ZnMnSeTe (space group R-3m), no spin
functional: LDA
remark: doubtful
ΔE vs. FM start: 518.0 meV per Mn atom

kagome LuMn$_6$Sn$_6$ (space group #191), spin-paired calculation
functional: r2SCAN
remark: doubtful: it includes the strain energy of another functional's geometry
ΔE vs. FM start: 1049 meV per Mn atom

cubic manganese telluride (space group #225), spin-paired calculation
functional: LDA
remark: doubtful: it includes the strain energy of another functional's geometry
ΔE vs. FM start: 1425 meV per Mn atom

rhombohedral intermetallic Mn$_2$Pt$_2$GaBi (space group #160), spin-paired calculation
functional: PBEsol
remark: doubtful: it includes the strain energy of another functional's geometry
ΔE vs. FM start: 1418 meV per Mn atom

monoclinic MnSbSe$_2$I (space group #12), spin-paired calculation
functional: LDA
ΔE vs. FM start: 692.2 meV per Mn atom

hexagonal intermetallic Mn$_3$Sn (space group #194), ↑↓↑↓ spin stacking of (0001) planes
functional: RPBE
remark: doubtful: it includes the strain energy of another functional's geometry
ΔE vs. FM start: -60.47 meV per Mn atom

Mn2PCl (space group P3m1), spins alternating (11-20) planes
functional: revPBE
remark: doubtful: it includes the strain energy of another functional's geometry
ΔE vs. FM start: 100.3 meV per Mn atom

hexagonal Mn$_6$InSb (manganese indium antimonide) (space group #187), spin-paired calculation
functional: LDA
remark: doubtful: it includes the strain energy of another functional's geometry
ΔE vs. FM start: 79.51 meV per Mn atom

cubic LiMn$_2$Te$_4$ (lithium manganese telluride) (space group #227), ↑↓↑↓ spin stacking of (001) planes
functional: r2SCAN
remark: doubtful: it includes the strain energy of another functional's geometry
ΔE vs. FM start: 56.58 meV per Mn atom

CaMn2Pb2 (space group I4/mmm), spins alternating (001) planes
functional: WC
remark: doubtful: it includes the strain energy of another functional's geometry
ΔE vs. FM start: -22.43 meV per Mn atom

hexagonal intermetallic MgMn$_6$Sn$_6$ (space group #191), ↑↓↑↓ spin stacking of (0001) planes
functional: r2SCAN
remark: doubtful: it includes the strain energy of another functional's geometry
ΔE vs. FM start: 20.85 meV per Mn atom

alpha-manganese sulfate, spin-paired calculation
functional: PBE
remark: doubtful: it includes the strain energy of another functional's geometry
ΔE vs. FM start: 2872 meV per Mn atom